Simulation summary

When C migration by the interstitial mechanism in NiSi (space group Pnma) is calculated with r2SCAN+rVV10 on rescaled r2SCAN geometries (remark: not checked against measurements; one hop wasn't confirmed by a DFT saddle, so a barrier may be higher; reaching this path from the most stable site may cost more), the Em along [100] (no ZPE) is 1.02 eV and the diffusion barrier along [100] with r2SCAN zero-point correction is 0.99 eV.
We ran r2SCAN+rVV10 on rescaled r2SCAN geometries on diffusion of interstitial phosphorus in orthorhombic TiSi2 (titanium disilicide) (space group Fddd) (resting configuration: P substitutes for Si and expels it, lattice constants ordered a < b < c) (remark: not checked against measurements; the lowest interstitial has a host atom off its site, which may take a high barrier to reach; in the undisturbed crystal it would dissolve less, bind to vacancies more strongly and perhaps move faster; an unconverged hop may be higher) and found that its Em along [100] (no ZPE) is 0.46 eV and its diffusion barrier along [100] with r2SCAN zero-point correction is 0.45 eV.